Q: What does HSE06@PBE give for an atomically thin sheet of Sb2Se2Te (in-plane uniaxial ε = +1.5%, ⊥ shortest lattice translation)?
A: The calculated smallest valence-to-conduction band gap at the same k-point is 1.449 eV.

Task: estimate the PBEsol+D3(BJ) result for monoclinic ordered Si1.5Ge1.5N4 (space group Pm) (+2.4% (001) biaxial strain, out-of-plane dimension fixed).
Answer: calculated smallest valence-to-conduction band gap at the same k-point 2.692 eV

Task: estimate the rev-vdW-DF2 result for orthorhombic Li5PS4Cl2 (space group Amm2) (+0.75% strain applied along the [010] axis).
Answer: calculated smallest valence-to-conduction band gap at the same k-point 2.656 eV

Q: What does DFT-r2SCAN give for tetragonal ordered Al0.5Ga0.5N (space group P4/mmm) (using the ScGaN2 cell parameters)?
A: The calculated smallest valence-to-conduction band gap at the same k-point is 1.287 eV.